Calculated properties

[r2SCAN meta-GGA] hexagonal BN, B monovacancy (V_B), spin magnetic moments of 1 and 2 μB in charge states 0 and -1, respectively (remark: may be a broken-symmetry spin state; such values missed their lab check): reorganization energy in charge state 0, from the optimized geometry of charge state -1 = 0.39 eV, Huang–Rhys S of the final charge state 0 after a vertical transition at the geometry of charge state -1 = 4.4, effective phonon energy at charge 0, 0/-1 configuration coordinate = 72 meV, reorganization energy in charge state -1, from the optimized geometry of charge state 0 = 0.40 eV, Huang–Rhys S of the final charge state -1 after a vertical transition at the geometry of charge state 0 = 4.5, effective phonon energy at charge -1, 0/-1 configuration coordinate = 72 meV
[HISS] wurtzite GaN, S-Sn pair (S_N–Sn_Ga), total magnetic moment 0 μB for q = +2 and 1 μB for q = +1, metastable configuration at q = +2 (remark: the pair isn't bound at some charges; from an extrapolated curve; such values missed their lab check): reorganization energy in charge state +1, from the optimized geometry of charge state +2 = 0.97 eV, Huang–Rhys S of the final charge state +1 after a vertical transition at the geometry of charge state +2 = 32
[DD-r²SCAN] rutile TiO₂, substitutional Mg impurity at the Ti site (Mg_Ti), total magnetic moment 0 μB for q = 0 and 1 μB for q = -1, metastable configuration at q = -1 (remark: the same atoms are lower as another defect; one charge is never the lowest (negative U); depends on the cell's size; such values missed their lab check): reorganization energy in charge state 0, from the optimized geometry of charge state -1 = 0.89 eV, Huang–Rhys S of the final charge state 0 after a vertical transition at the geometry of charge state -1 = 17, effective phonon energy at charge 0, 0/-1 configuration coordinate = 45 meV, effective phonon energy at charge -1, 0/-1 configuration coordinate = 39 meV
[HISS] ordered Hf₀.₅Zr₀.₅O₂ (Pc, no. 7), vacancy-H pair (V_O–Hᵢ), O position, neighbour shell 1 Hf + 2 Zr averaging 2.11 Å, spin moment 1 μB at q = -2, 0 μB at q = -3 (remark: a lower electronic state was found; such values missed their lab check): reorganization energy in charge state -2, from the optimized geometry of charge state -3 = 1.10 eV, Huang–Rhys S of the final charge state -2 after a vertical transition at the geometry of charge state -3 = 40, effective phonon energy at charge -2, -2/-3 configuration coordinate = 22 meV, reorganization energy in charge state -3, from the optimized geometry of charge state -2 = 0.86 eV, Huang–Rhys S of the final charge state -3 after a vertical transition at the geometry of charge state -2 = 31, effective phonon energy at charge -3, -2/-3 configuration coordinate = 21 meV
[HISS] c-Si, Au-Cr pair (Au_Si–Crᵢ), spin magnetic moments of 3 and 4 μB in charge states 0 and -1, respectively (remark: such values missed their lab check): reorganization energy in charge state 0, from the optimized geometry of charge state -1 = 0.12 eV, Huang–Rhys S of the final charge state 0 after a vertical transition at the geometry of charge state -1 = 7.0, effective phonon energy at charge 0, 0/-1 configuration coordinate = 17 meV, reorganization energy in charge state -1, from the optimized geometry of charge state 0 = 0.11 eV, Huang–Rhys S of the final charge state -1 after a vertical transition at the geometry of charge state 0 = 6.5, effective phonon energy at charge -1, 0/-1 configuration coordinate = 16 meV
[r2SCAN meta-GGA] monoclinic HfO₂ (P2₁/c, no. 14), Ti-vacancy pair (Ti_Hf–V_O), O site with 4 Hf ligands, mean bond length 2.20 Å, net spin moment 1 μB when the charge is -1 and 2 μB when it is -2 (remark: such values missed their lab check): reorganization energy in charge state -1, from the optimized geometry of charge state -2 = 0.70 eV, Huang–Rhys S of the final charge state -1 after a vertical transition at the geometry of charge state -2 = 14, effective phonon energy at charge -1, -1/-2 configuration coordinate = 39 meV, effective phonon energy at charge -2, -1/-2 configuration coordinate = 36 meV
[HISS] zinc blende GaAs, interstitial W (Wᵢ), spin magnetic moments of 1 and 0 μB in charge states +1 and 0, respectively (remark: such values missed their lab check): reorganization energy in charge state +1, from the optimized geometry of charge state 0 = 0.19 eV, Huang–Rhys S of the final charge state +1 after a vertical transition at the geometry of charge state 0 = 14, effective phonon energy at charge +1, +1/0 configuration coordinate = 13 meV, reorganization energy in charge state 0, from the optimized geometry of charge state +1 = 0.18 eV, Huang–Rhys S of the final charge state 0 after a vertical transition at the geometry of charge state +1 = 12, effective phonon energy at charge 0, +1/0 configuration coordinate = 15 meV
[HISS] m-ZrO₂, substitutional Pd impurity at the Zr site (Pd_Zr), spin magnetic moments of 0 and 1 μB in charge states -2 and -3, respectively (remark: such values missed their lab check): reorganization energy in charge state -2, from the optimized geometry of charge state -3 = 1.49 eV, Huang–Rhys S of the final charge state -2 after a vertical transition at the geometry of charge state -3 = 28, effective phonon energy at charge -2, -2/-3 configuration coordinate = 49 meV, reorganization energy in charge state -3, from the optimized geometry of charge state -2 = 1.43 eV, Huang–Rhys S of the final charge state -3 after a vertical transition at the geometry of charge state -2 = 31, effective phonon energy at charge -3, -2/-3 configuration coordinate = 42 meV
[r2SCAN meta-GGA] wurtzite ZnO (P63mc), Os on Zn's site, net spin 2 μB at charge +2 and 3 μB at charge +1, in a metastable form at charge +2 (remark: a lower electronic state was found; the spin is unsure; from an extrapolated curve; such values missed their lab check): reorganization energy in charge state +1, from the optimized geometry of charge state +2 = 1.07 eV, Huang–Rhys S of the final charge state +1 after a vertical transition at the geometry of charge state +2 = 48
[DD-r²SCAN] 4H-SiC, S-H pair (S_C–Hᵢ), k configuration on the C sublattice, M(q = +3) = 0 μ_B, M(q = +2) = 1 μ_B (remark: a lower electronic state was found; it has rearranged away from the named sites; one charge is never the lowest (negative U); the pair isn't bound at some charges; from an extrapolated curve; such values missed their lab check): reorganization energy in charge state +2, from the optimized geometry of charge state +3 = 1.14 eV
[r2SCAN meta-GGA] sapphire (Al₂O₃), interstitial Fe (Feᵢ), spin magnetic moments of 1 and 2 μB in charge states -1 and -2, respectively (remark: one charge is never the lowest (negative U); the spin is unsure; a lower electronic state was found; from an extrapolated curve; such values missed their lab check): reorganization energy in charge state -2, from the optimized geometry of charge state -1 = 2.29 eV
[HSE06 hybrid DFT] wurtzite AlN, substitutional Au impurity at the Al site (Au_Al), spin magnetic moments of 3 and 2 μB in charge states +1 and 0, respectively (remark: such values missed their lab check): reorganization energy in charge state +1, from the optimized geometry of charge state 0 = 0.53 eV, Huang–Rhys S of the final charge state +1 after a vertical transition at the geometry of charge state 0 = 15, effective phonon energy at charge +1, +1/0 configuration coordinate = 25 meV, reorganization energy in charge state 0, from the optimized geometry of charge state +1 = 0.53 eV, Huang–Rhys S of the final charge state 0 after a vertical transition at the geometry of charge state +1 = 15, effective phonon energy at charge 0, +1/0 configuration coordinate = 26 meV